crystal & symmetry & method & bulk modulus [GPa] \\
\hline
La$_2$GaTe & R-3m, #166 & HSE06 & 53 \\